First-principles data

amorphous HfO2 surface with an OH density of 6.7 nm⁻², reaction Hf(NMe2)4 → HfC8H24N4(H)* (in which the surface's O-H bond parts, with what it took from the surface in brackets; Hf(NMe2)4 = tetrakis(dimethylamido)hafnium) at a full inhibitor layer of (3-aminopropyl)triethoxysilane (bound by APTES + H* → SiC7H18NO2* + C2H6O; 1.7 per nm²), lateral cell area: 1.19 nm² by r2SCAN+rVV10 (remark: one patch of a glass that a learned potential made) -> reacting N-H distance at the transition state 1.36 Å, reacting O-H distance at the transition state 1.18 Å